a mean-field microkinetic model on optB88-vdW//rev-vdW-DF2 (worse than guessing on published processes) predicts that TiSi<sub>2</sub> thermal ALD using TiBr<sub>4</sub> first, Si<sub>2</sub>Cl<sub>6</sub> second and H<sub>2</sub> third, on the Si/Ti-terminated C54-TiSi<sub>2</sub>(131) substrate (a < b < c) (doses: 10 Pa for 2 s then 100 Pa for 10 s then 100 Pa for 10 s, with 5 s purges) (remark: this model missed its lab check; depends on steps whose barriers are unknown; no growth of TiSi2; that may be false, as this functional puts deposition too far uphill) has a net growth per cycle (GPC) of Si at 400 °C of -0.26 atoms/nm² and a net growth per cycle (GPC) of Ti at 400 °C of -0.13 atoms/nm².